Simulation summary

crystal  symmetry  theory  elastic constant C33 [GPa]  elastic constant C44 [GPa]  Poisson's ratio (Hill average)  longitudinal speed of sound in a polycrystal [km/s]  transverse speed of sound in a polycrystal [km/s]  elastic Debye temperature [K]
La5CSe4  I4  DFT (PBEsol)  165.1  25.66  0.277  4.452  2.471  276.5